Calculated properties

## La at the Σ7 (321)[-111] symmetric tilt grain boundary in bcc Mo, substituting for Mo 2.3 Å from the boundary plane, one solute atom per 0.93 nm²
r²SCAN results
remark: this method missed its lab check
energy change on moving the solute from a substitutional site in bulk Mo to the segregation site: -1.74 eV

## zinc-blende boron monophosphide (F-43m), Cl-for-P substitution, in the q = +2 charge state
r²SCAN + T-matrix results
remark: not checked against measurements
lowest resonance frequency in phonon scattering from the phase shifts, including broad resonances: 4.1 THz

## B1 magnesium monoxide, Cu interstitial defect, net charge: +2, unpaired electrons: 1
PBEsol results
remark: its small supercell probably lowers the symmetry
Cu–O interatomic distance (2 closest O neighbours): 1.81 angstrom
Cu–O distance (3rd to 4th nearest O atoms): 1.99 angstrom
Cu–Mg interatomic distance (2 closest Mg neighbours): 2.17 angstrom
Cu–Mg distance (3rd to 4th nearest Mg atoms): 2.30 angstrom

## cleavage of the Si–N bond in the silicon nitride model cluster Si(NH2)2(OH)-NH2 by aqueous OH⁻ in the presence of N(CH3)4⁺, direct mechanism without adduct formation, not the lowest-energy route found, 3 extra explicit waters, 1 mol L⁻¹ pre-associated etchant
LC-ωPBE-D3(BJ)/SMD//B3LYP-D4 results
remark: this method missed its lab check; ωB97M-V's Si-N barriers are far below those from measured etch rates
effective activation Gibbs energy at 25 °C (maximum rise above the lowest preceding minimum, reactants included): 79.5 kJ/mol